Calculated properties

crystal & symmetry & functional & result \\
\hline
CaAuZn2Ge & I4mm & DFT (r2SCAN) & V/N 19.3 Å3/atom \\
As3 Ba1 Cu1 Si2 & Pnma & DFT (r2SCAN) & n(Ba 5p) per atom summed over filled states 6.0; normalized first moment of the occupied Ba 5p projected density of states about the VBM -13.65 eV; n(Cu 3d) per atom summed over filled states 9.8; normalized first moment of the occupied Cu 3d projected density of states about the VBM -2.52 eV; n(Si 3p) per atom summed over filled states 2.6; n(As 4s) per atom summed over filled states 1.7 \\